Calculations on intermetallic Mg₆InSn (space group P6̄m2, no. 187) with r2SCAN meta-GGA yield an average volume per atom of 22.2 Å³ per atom.
With r2SCAN meta-GGA, we obtain for Rb₂LiBO₃ (space group C2, no. 5) an average volume per atom of 15.1 Å³ per atom.
Calculations on Ra₂Eu(BO₃)₂ (space group C2/m, no. 12) with r2SCAN meta-GGA yield an average volume per atom of 15.4 Å³ per atom.
Calculations on Ag3WCl8 (space group C222) with r²SCAN+U+rVV10 yield an average volume per atom of 25.3 Å³ per atom.
Calculations on C₁₃H₁₄N₆O₃ (space group P1̄, no. 2) with r²SCAN+rVV10 yield an average volume per atom of 10.0 Å³ per atom.
Calculations on CoSbAsO6 (space group P-31c) with r²SCAN+U yield an average volume per atom of 10.8 Å³ per atom.
With r2SCAN meta-GGA, we obtain for intermetallic Ba₃Ag₃Zn (space group C2/m, no. 12) an average volume per atom of 33.2 Å³ per atom.
Calculations on Na₃NpPu₂Se₆ (sodium neptunium plutonium selenide) (space group C2/m, no. 12) with r²SCAN+rVV10 yield an average volume per atom of 26.5 Å³ per atom.
Calculations on intermetallic VCoPd₆ (space group P4/mmm, no. 123) with r2SCAN meta-GGA yield an average volume per atom of 14.4 Å³ per atom.
With r2SCAN meta-GGA, we obtain for intermetallic Nb₂RuAu (space group I4/mmm, no. 139) an average volume per atom of 16.3 Å³ per atom.
With r²SCAN+rVV10, we obtain for BaAgInBi2 (space group I-4m2) an average volume per atom of 31.3 Å³ per atom.
With r2SCAN meta-GGA, we obtain for Ca₇Ni₄Si₁₃ (calcium nickel silicide) (space group P4/m, no. 83) an average volume per atom of 17.5 Å³ per atom.
Calculations on Rb₂KMnCl₆ (rubidium potassium manganese chloride) (space group P2₁/c, no. 14) with r²SCAN+U+rVV10 yield an average volume per atom of 29.0 Å³ per atom.
Calculations on SrCu₃Si (strontium copper silicide) (space group P4/nmm, no. 129) with r2SCAN meta-GGA yield an average volume per atom of 17.5 Å³ per atom.
Calculations on CsRb₃O₂ (cesium rubidium oxide) (space group Pn3̄m, no. 224) with r²SCAN+rVV10 yield an average volume per atom of 26.3 Å³ per atom.
Calculations on AgMg₅O₆ (silver magnesium oxide) (space group C2/m, no. 12) with r2SCAN meta-GGA yield an average volume per atom of 9.9 Å³ per atom.
Calculations on Rb6OTe2 (space group P-3m1) with r²SCAN+rVV10 yield an average volume per atom of 36.1 Å³ per atom.
With r2SCAN meta-GGA, we obtain for Cm₅O₄(SeO₃)₂Cl₃ (space group C2/m, no. 12) an average volume per atom of 17.4 Å³ per atom.
With r2SCAN meta-GGA, we obtain for intermetallic MgMnCu₄In₂ (space group P4/mmm, no. 123) an average volume per atom of 15.2 Å³ per atom.
With r²SCAN+U, we obtain for InUCl₅ (indium uranium chloride) (space group C2/c, no. 15) an average volume per atom of 35.8 Å³ per atom.
Calculations on RbIn3Br6 (space group P21/c) with r²SCAN+rVV10 yield an average volume per atom of 34.1 Å³ per atom.
Calculations on intermetallic Cr₄Ni₁₅Zn (space group P4/mmm, no. 123) with r2SCAN meta-GGA yield an average volume per atom of 11.0 Å³ per atom.
Calculations on Ta2VRu (space group Fm-3m) with r2SCAN meta-GGA yield an average volume per atom of 15.6 Å³ per atom.
Calculations on RbK3Th2Te6 (space group C2/m) with r²SCAN+rVV10 yield an average volume per atom of 39.5 Å³ per atom.